Relaxed structures from a DFT study of these cases:
- the sublimation Al2(C9H14N2)2(Me)2(s) → Al2(C9H14N2)2(Me)2(g) (C9H14N2 has SMILES CC(C)(C)[N-]Cc1ccc[n-]1); molecular crystal
- the sublimation 1/2 Al2(C9H14N2)2(Me)2(s) → AlC10H17N2(g) (C9H14N2 has SMILES CC(C)(C)[N-]Cc1ccc[n-]1); molecular crystal
- solid Al2(C9H14N2)2(Me)2 (C9H14N2 has SMILES CC(C)(C)[N-]Cc1ccc[n-]1); molecular crystal
- gaseous Al2(C9H14N2)2(Me)2 (C9H14N2 has SMILES CC(C)(C)[N-]Cc1ccc[n-]1)
- gaseous AlC10H17N2, the monomer of Al2(C9H14N2)2(Me)2 (C9H14N2 has SMILES CC(C)(C)[N-]Cc1ccc[n-]1)

They can include metastable forms, forms that only their symmetry keeps from distorting, and reference structures, such as a clean host or a free molecule. Many lattices were held, and may come from another functional.

The crystal (AlC10H17N2), relaxed in rev-vdW-DF2 with the lattice free:
{"group": "C2/c", "cell": {"a": 10.755, "b": 14.999, "c": 25.952, "beta": 95.36}, "sites": [["Al", "8f", 0.0178, 0.0831, 0.9766], ["Al", "8f", 0.037, 0.3555, 0.1997], ["C", "8f", 0.0131, 0.389, 0.8557], ["C", "8f", 0.0308, 0.2107, 0.993], ["C", "8f", 0.039, 0.0304, 0.1604], ["C", "8f", 0.0557, 0.0279, 0.8245], ["C", "8f", 0.0599, 0.0077, 0.1101], ["C", "8f", 0.0641, 0.4634, 0.6491], ["C", "8f", 0.0884, 0.2781, 0.144], ["C", "8f", 0.0888, 0.0835, 0.8662], ["C", "8f", 0.1028, 0.4935, 0.8088], ["C", "8f", 0.1193, 0.4079, 0.8287], ["C", "8f", 0.1471, 0.0436, 0.0731], ["C", "8f", 0.1597, 0.2088, 0.7398], ["C", "8f", 0.16, 0.1925, 0.2733], ["C", "8f", 0.1721, 0.4542, 0.0111], ["C", "8f", 0.1834, 0.4044, 0.4592], ["C", "8f", 0.1842, 0.4477, 0.2796], ["C", "8f", 0.216, 0.0899, 0.4515], ["C", "8f", 0.2197, 0.2829, 0.287], ["C", "8f", 0.2459, 0.034, 0.5008], ["C", "8f", 0.2488, 0.2128, 0.6541], ["H", "8f", 0.0035, 0.3276, 0.6235], ["H", "8f", 0.0236, 0.2308, 0.0334], ["H", "8f", 0.0369, 0.2147, 0.1387], ["H", "8f", 0.0421, 0.2471, 0.5315], ["H", "8f", 0.071, 0.3163, 0.1076], ["H", "8f", 0.0756, 0.1809, 0.2933], ["H", "8f", 0.087, 0.4775, 0.0276], ["H", "8f", 0.0885, 0.081, 0.1842], ["H", "8f", 0.0937, 0.0293, 0.7871], ["H", "8f", 0.1004, 0.2675, 0.7302], ["H", "8f", 0.1015, 0.3765, 0.476], ["H", "8f", 0.105, 0.1496, 0.727], ["H", "8f", 0.1217, 0.2357, 0.9821], ["H", "8f", 0.136, 0.1865, 0.2313], ["H", "8f", 0.1365, 0.1168, 0.0696], ["H", "8f", 0.1435, 0.4151, 0.976], ["H", "8f", 0.1488, 0.4382, 0.423], ["H", "8f", 0.1544, 0.4755, 0.6347], ["H", "8f", 0.1573, 0.1371, 0.8704], ["H", "8f", 0.1581, 0.1483, 0.4591], ["H", "8f", 0.1664, 0.2804, 0.3664], ["H", "8f", 0.169, 0.0516, 0.4193], ["H", "8f", 0.179, 0.2064, 0.7822], ["H", "8f", 0.1859, 0.2683, 0.6419], ["H", "8f", 0.1887, 0.2612, 0.1484], ["H", "8f", 0.1957, 0.3846, 0.5611], ["H", "8f", 0.1985, 0.3643, 0.8245], ["H", "8f", 0.2011, 0.1504, 0.6416], ["H", "8f", 0.2026, 0.4795, 0.2426], ["H", "8f", 0.2216, 0.4096, 0.0401], ["H", "8f", 0.2242, 0.0597, 0.6982], ["H", "8f", 0.2267, 0.1389, 0.2853], ["H", "8f", 0.2432, 0.3481, 0.4497], ["H", "8f", 0.2445, 0.0335, 0.0889], ["N", "8f", 0.0092, 0.4727, 0.1778], ["N", "8f", 0.0184, 0.0618, 0.9062], ["N", "8f", 0.1248, 0.0004, 0.5203], ["N", "8f", 0.1266, 0.3562, 0.2698]]}

A free molecule (2 Al, 20 C, 34 H and 4 N atoms), relaxed in rev-vdW-DF2:
60
pbc="F F F"
H -2.303 -1.237 -4.802
H 2.546 0.998 -4.735
H 0.13 -2.269 -4.12
H 0.083 2.059 -4.23
H -3.383 -0.251 -2.506
H 3.506 0.13 -2.34
H 1.351 -0.811 2.804
H -0.403 -1.172 2.832
H 0.758 -2.324 3.514
H -0.302 -4.042 0.399
H -1.324 -3.09 1.505
H -0.076 -4.18 2.151
H 2.892 -2.086 1.225
H 2.276 -3.485 0.307
H 2.359 -3.554 2.078
H -1.49 0.949 2.687
H 0.26 1.313 2.786
H -0.932 2.496 3.35
H 0.287 4.057 0.211
H 1.249 3.163 1.413
H -0.028 4.283 1.94
H -2.948 2.141 0.97
H -2.284 3.493 0.016
H -2.457 3.65 1.775
H 1.626 -1.742 -1.546
H 0.624 -3.087 -0.996
H -1.543 1.66 -1.712
H -0.568 3.032 -1.18
H -3.643 -0.022 1.246
H -2.657 -0.904 2.42
H -3.327 -1.743 1.008
H 3.575 0.089 1.427
H 2.532 1.028 2.504
H 3.274 1.795 1.087
C -1.858 -1.255 -3.81
C 2.051 1.065 -3.768
C -0.592 -1.801 -3.455
C 0.769 1.626 -3.506
C -2.425 -0.746 -2.654
C 2.558 0.615 -2.561
C -0.444 -1.6 -2.094
C 0.552 1.493 -2.147
N -1.565 -0.959 -1.595
N 1.646 0.88 -1.559
C 0.599 -1.605 2.696
C -0.305 -3.473 1.34
C 2.144 -2.894 1.224
C -0.733 1.737 2.579
C 0.241 3.536 1.178
C -2.2 2.948 0.967
C 0.634 -1.995 -1.132
C -0.573 1.935 -1.261
C 0.721 -2.326 1.35
C -0.786 2.39 1.193
C -2.865 -0.799 1.345
C 2.794 0.869 1.447
N 0.436 -1.341 0.227
N -0.445 1.351 0.137
Al -1.335 -0.433 0.162
Al 1.326 0.442 0.208

A free molecule (1 Al, 10 C, 17 H and 2 N atoms), relaxed in rev-vdW-DF2:
30
pbc="F F F"
H 2.983 4.017 1.924
H 1.286 2.382 3.295
H 2.884 3.219 -0.675
H -0.987 0.725 1.84
H 0.342 -0.412 2.14
H 0.134 0.518 -3.629
H 1.533 -0.52 -3.312
H 1.741 1.243 -3.393
H -1.636 -0.987 -2.097
H -0.271 -2.12 -1.844
H -1.945 -2.666 -1.594
H -0.643 -2.346 1.905
H 0.324 -2.885 0.506
H -1.359 -3.449 0.713
H -2.955 -0.119 -0.099
H -2.604 -0.725 1.542
H -3.299 -1.82 0.331
C 2.387 3.208 1.51
C 1.498 2.352 2.229
C 2.353 2.82 0.185
C 0.955 1.474 1.312
N 1.478 1.758 0.05
N -0.25 -0.258 0.092
Al 0.743 0.582 -1.137
C -0.035 0.343 1.421
C 1.067 0.443 -3.051
C -1.262 -1.813 -1.47
C -0.684 -2.587 0.832
C -2.593 -0.987 0.474
C -1.183 -1.39 0.001

A free molecule (1 Al, 10 C, 17 H and 2 N atoms), relaxed in rev-vdW-DF2:
30
pbc="F F F"
H -3.842 3.55 -1.173
H -3.611 2.008 1.064
H -1.707 2.945 -2.747
H -1.8 -0.593 1.131
H -0.861 0.69 1.917
H 1.312 1.273 -3.569
H 1.653 -0.443 -3.257
H 2.614 0.807 -2.451
H 1.817 -1.959 -0.914
H 2.75 -0.674 -0.083
H 2.766 -2.34 0.542
H 0.58 -0.559 3.005
H 1.982 0.185 2.19
H 2.071 -1.497 2.789
H -0.263 -2.928 0.179
H -0.761 -2.394 1.807
H 0.73 -3.337 1.608
C -3.052 2.835 -0.957
C -2.931 2.028 0.214
C -1.976 2.545 -1.773
C -1.784 1.274 0.067
N -1.191 1.588 -1.156
N 0.118 -0.237 0.26
Al 0.323 0.582 -1.319
C -1.102 0.244 0.931
C 1.597 0.552 -2.789
C 2.132 -1.575 0.07
C 1.414 -0.751 2.315
C 0.105 -2.555 1.148
C 0.916 -1.261 0.949
